Calculated properties

We ran HSE06 on the neutral copper self-interstitial (Cuᵢ) in Al₃Cu₂NiY₃ (P31m) (27-atom cell) and found that its DOS within ~0.4 eV of E_F is 0.483 states/eV per atom.